First-principles data

We ran transition-state theory on rev-vdW-DF2//r²SCAN+rVV10 on bis(ethylcyclopentadienyl)ruthenium adsorbed on a full inhibitor layer of butanethiol (bound by BuSH + OH* → C4H9S* + H2O; 4.1 per nm²), less one molecule per cell, on model native oxide of Mo: a-MoO<sub>3</sub>, 4.1 OH nm⁻² (10 Pa gas pressure, 1.46 nm² cell) (remark: not checked against measurements; one patch of a glass that a learned potential made; with estimated vibrations) and found that its log10 of the equilibrium fractional coverage of the molecular (non-dissociated) precursor state at 250 °C, ignoring its reactions is -6.6.
When the reaction Si-H* + Ru(tmm)(CO)3 → Si-Ru(CO)3(tmm·H)* (Ru(tmm)(CO)3 = tricarbonyl(trimethylenemethane)ruthenium) on Si(100)(2×1) saturated with one OH/H pair per dimer (all OH on one side of the row) (A = 1.18 nm² per cell) is calculated with ωB97M-V//r²SCAN+rVV10 (remark: not checked against measurements), the ΔE<sub>rxn</sub> (separated reactants → adsorbed products) is -0.90 eV.
We ran r²SCAN+rVV10 on the reaction Si-H* + MoF6 → Si-F* + MoHF5 on β-Si3N4(0001) with 6.0 Si-H and 6.0 NH per nm² (1.50 nm² cell) and found that its bond distance of the new Si-F bond in the final state is 1.60 Å.
When the reaction [C4H9O3P]* + Ru(tmm)(CO)3 → [C4H9O3P]Ru(tmm)(CO)2* + CO (Ru(tmm)(CO)3 = tricarbonyl(trimethylenemethane)ruthenium) at a full inhibitor layer of butylphosphonic acid (bound by BuPO3H2 → PC4H10O3* + H*; 2.8 per nm²), less one molecule per cell, on native cobalt oxide, modelled as wurtzite CoO(0001) with 5.7 bridging OH/nm² (10 Pa gas pressure, 1.40 nm² cell) is calculated with transition-state theory on r²SCAN+rVV10 (remark: not checked against measurements; an unconfirmed saddle; with estimated vibrations), the log10 A (s⁻¹), reaction from the adsorbed state, 250 °C is 13.3 and the log10 of the rate constant from the adsorbed state in s⁻¹ at 250 °C is -6.1.
We ran r²SCAN+rVV10 on the reaction [C8H17O3P]H* + RuO4 → [C8H17O3P]ORuO2(OH)* at a full inhibitor layer of octylphosphonic acid (bound by OctPO3H2 → PC8H18O3* + ½ H2; 5.7 per nm²) on clean ruthenium (0001) surface (A = 1.57 nm² per cell) and found that its q<sub>B</sub>(reacting C, TS) from Bader charge analysis is -0.06 e and its q<sub>B</sub>(reacting H, TS) from Bader charge analysis is 0.45 e.
We ran optB88-vdW//r²SCAN+rVV10 on (cyclopentadienyl)trimethoxohafnium adsorbed on a full inhibitor layer of acetylacetone (enol) (bound by Hacac → C5H7O2* + ½ H2; 2.7 per nm²) on clean copper (111) surface (A = 1.48 nm² per cell) (remark: not checked against measurements; the inhibitors move aside, over an unknown barrier) and found that its adsorption energy for molecular (undissociated) adsorption, negative if favourable is -0.82 eV.
When H2 adsorbed on a full inhibitor layer of 1-octanethiol (bound by OctSH + OH* → C8H17S* + H2O; 4.5 per nm²) on amorphous Al2O3 with 7.2 OH per nm² (1.11 nm² cell) is calculated with r²SCAN+rVV10 (remark: this method missed its lab check on layers' densities and losses; one patch of a glass that a learned potential made; the slab has a lower form), the adsorption energy for molecular (undissociated) adsorption, negative if favourable is -0.05 eV.
We ran r²SCAN+rVV10 on the reaction [C2H5O]* + Ru(chd)(CO)3 → [C2H5O]Ru(chd)(CO)2* + CO (Ru(chd)(CO)3 = tricarbonyl(1,3-cyclohexadiene)ruthenium) at a full inhibitor layer of ethanol (bound by EtOH → C2H5O* + ½ H2; 6.7 per nm²), less one molecule per cell, on pristine TiN(100) (A = 1.78 nm² per cell) (remark: not checked against measurements; from a constrained structure, not a true saddle) and found that its ΔE<sub>TS</sub> (vs. separated reactants) is 2.94 eV and its surface reaction barrier starting from the adsorbed state is 3.65 eV.
When tricarbonyl(trimethylenemethane)ruthenium adsorbed on 4H-SiC(0001) with 1 ML of H (one atop each surface Si) (A = 0.98 nm² per cell) is calculated with transition-state theory on HSE06-D3(BJ)//r²SCAN+rVV10 (remark: not checked against measurements; on the hexagonally stacked one of this polytype's two terraces), the decadic logarithm of the molecular desorption rate constant in s⁻¹ at 150 °C is 12.6.
We ran transition-state theory on r²SCAN+rVV10 on the reaction [C6H5N]H* + LaCp3 → [C6H5N]La(C5H5)2* + CpH (LaCp3 = tris(cyclopentadienyl)lanthanum) at a full inhibitor layer of aniline (bound by aniline → C6H6N* + ½ H2; 2.7 per nm²) on clean tungsten (110) surface (10 Pa gas pressure, 1.48 nm² cell) (remark: not checked against measurements; with estimated vibrations) and found that its log10 A (s⁻¹), reaction from the adsorbed state, 250 °C is 13.1 and its log10 of the rate constant from the adsorbed state in s⁻¹ at 250 °C is -2.7.
When bis(acetylacetonato)dicarbonylruthenium adsorbed on amorphous TiO2 with 4.1 OH per nm² (1.46 nm² cell) is calculated with transition-state theory on r²SCAN+rVV10 (remark: not checked against measurements; a lower, reacted state exists; one patch of a glass that a learned potential made), the Arrhenius activation energy for molecular desorption (250 °C) is 1.20 eV, the log10 of the prefactor of molecular desorption in s⁻¹ at 250 °C is 20.3, the decadic logarithm of the molecular desorption rate constant in s⁻¹ at 150 °C is 6.0, the decadic logarithm of the molecular desorption rate constant in s⁻¹ at 250 °C is 8.8, the decadic logarithm of the molecular desorption rate constant in s⁻¹ at 350 °C is 10.6 and the decadic logarithm of the molecular desorption rate constant in s⁻¹ at 450 °C is 11.9.
When the reaction O-[C3H9Si]* + Hf(NMe2)4 → O-Hf(NMe2)3* + [C3H9Si]NMe2 (Hf(NMe2)4 = tetrakis(dimethylamido)hafnium) at a full inhibitor layer of (dimethylamino)trimethylsilane (bound by SiMe3(NMe2) + H* → SiC3H9* + C2H7N; 3.1 per nm²) on OH-covered m-HfO<sub>2</sub>(-111) (terminal hydroxyls: 2.3 nm⁻², bridging hydroxyls: 2.3 nm⁻²) (A = 1.31 nm² per cell) is calculated with rev-vdW-DF2//r²SCAN+rVV10 (remark: not checked against measurements; from a constrained structure, not a true saddle), the ΔE<sub>TS</sub> (vs. separated reactants) is 3.07 eV and the surface reaction barrier starting from the adsorbed state is 3.65 eV.
When tricarbonyl(trimethylenemethane)ruthenium adsorbed on pristine TiC(100) (A = 1.21 nm² per cell) is calculated with transition-state theory on optB88-vdW//r²SCAN+rVV10 (remark: not checked against measurements; a lower, reacted state exists), the Arrhenius activation energy for molecular desorption (250 °C) is 1.40 eV, the decadic logarithm of the molecular desorption rate constant in s⁻¹ at 150 °C is 3.6, the decadic logarithm of the molecular desorption rate constant in s⁻¹ at 250 °C is 6.8, the decadic logarithm of the molecular desorption rate constant in s⁻¹ at 350 °C is 8.9 and the decadic logarithm of the molecular desorption rate constant in s⁻¹ at 450 °C is 10.5.
When trimethoxy(propyl)silane adsorbed on distorted cubic TaN(100), bare (10 Pa gas pressure, 1.54 nm² cell) is calculated with transition-state theory on optB88-vdW//r²SCAN+rVV10 (remark: not checked against measurements; a structure isn't fully relaxed; its electronic state is in doubt; the ideal slab's distortion is peculiar to this cell), the log10 of the equilibrium fractional coverage of the molecular (non-dissociated) precursor state at 250 °C, ignoring its reactions is 0.0.
We ran rev-vdW-DF2//r²SCAN+rVV10 on the reaction MoO2Cl2 → MoO2Cl* + Cl* at a full inhibitor layer of butylphosphonic acid (bound by BuPO3H2 → PC4H10O3* + ½ H2; 5.4 per nm²) on clean cobalt (0001) surface (A = 1.47 nm² per cell) (remark: not checked against measurements; the inhibitors move aside, over an unknown barrier) and found that its ΔE<sub>rxn</sub> (separated reactants → adsorbed products) is 1.82 eV.
We ran transition-state theory on ωB97M-V//r²SCAN+rVV10 on the reaction MoOCl3* + H2 → MoHOCl2* + HCl on AlN(0001), with NH2 on three in four of the top Al atoms and NH3 on the rest, carrying the product of N-H* + MoOCl4 → N-MoOCl3* + HCl (1.00 nm² cell, gas at 10 Pa) (remark: not checked against measurements; the polar slab has an unscreened field; the precursor's own reaction is doubtful) and found that its log₁₀ of the net reaction rate per surface site (s⁻¹) at 150 °C, side reactions ignored is -10.1, its log₁₀ of the net reaction rate per surface site (s⁻¹) at 250 °C, side reactions ignored is -7.6, its log₁₀ of the net reaction rate per surface site (s⁻¹) at 350 °C, side reactions ignored is -5.9 and its log₁₀ of the net reaction rate per surface site (s⁻¹) at 450 °C, side reactions ignored is -4.6.
We ran optB88-vdW//r²SCAN+rVV10 on bis(acetylacetonato)dicarbonylruthenium adsorbed on a full inhibitor layer of acetic acid (bound by AcOH + OH* → C2H3O2* + H2O; 0.7 per nm²) on methylated amorphous SiO2 (a model of SiOCH), with 2.8 Si-CH3 and 1.4 OH per nm² (1.45 nm² cell) (remark: not checked against measurements; crowded by its periodic images; one patch of a glass that a learned potential made; the slab may have a lower form) and found that its adsorption energy for molecular (undissociated) adsorption, negative if favourable is -1.29 eV.
We ran ωB97M-V//r²SCAN+rVV10 on HfCl4 adsorbed on a full inhibitor layer of butanethiol (bound by BuSH + OH* → C4H9S* + H2O; 5.5 per nm²), less one molecule per cell, on hydroxylated wurtzite ZnO(0001) (5.6 bridging OH/nm²) (A = 1.44 nm² per cell) (remark: not checked against measurements; includes a rearrangement of the surface; the polar slab has an unscreened field) and found that its adsorption energy for molecular (undissociated) adsorption, negative if favourable is -1.05 eV.
When MoCl5 adsorbed on a full inhibitor layer of benzoic acid (bound by PhCOOH → C7H5O2* + ½ H2; 2.0 per nm²), less one molecule per cell, on clean molybdenum (110) surface (A = 1.54 nm² per cell) is calculated with transition-state theory on r²SCAN+rVV10 (remark: not checked against measurements; the adsorbed precursor has a lower state, perhaps behind a barrier; with estimated vibrations), the Arrhenius activation energy for molecular desorption (400 °C) is 6.64 eV, the log10 of the prefactor of molecular desorption in s⁻¹ at 400 °C is 18.1, the decadic logarithm of the molecular desorption rate constant in s⁻¹ at 250 °C is -46.0, the decadic logarithm of the molecular desorption rate constant in s⁻¹ at 400 °C is -31.7 and the decadic logarithm of the molecular desorption rate constant in s⁻¹ at 550 °C is -22.6.
We ran optB88-vdW//r²SCAN+rVV10 on the reaction [C4H9S]* + Zr(NMe2)4 → NMe2* + [C4H9S]Zr(NMe2)3 (Zr(NMe2)4 = tetrakis(dimethylamido)zirconium) at a full inhibitor layer of butanethiol (bound by BuSH + OH* → C4H9S* + H2O; 3.0 per nm²), less one molecule per cell, on hydroxylated monoclinic ZrO2(-111), with 4.5 bridging OH per nm² (1.33 nm² cell) (remark: not checked against measurements) and found that its overall energy change of reaction from isolated reactants to isolated products is 0.56 eV.
We ran HSE06-D3(BJ)//r²SCAN+rVV10 on the reaction O-H* + Hf(OtBu)4 → O-Hf(OtBu)3* + tBuOH (Hf(OtBu)4 = tetrakis(tert-butoxo)hafnium) on amorphous InGaZnO4 with 6.9 OH per nm² (2.33 nm² cell) (remark: r2SCAN+rVV10 missed its lab check on barriers; one patch of a glass that a learned potential made; the slab has a lower form) and found that its ΔE<sub>TS</sub> (vs. separated reactants) is -2.35 eV.